rVV10 predicts that MoNbSeTe$_3$ (P3m1, no. 156) ((0001) in-plane biaxial strain of +3%) (remark: without LO-TO splitting) has a maximum zone-center phonon frequency (no LO-TO splitting) of 251 cm^-1.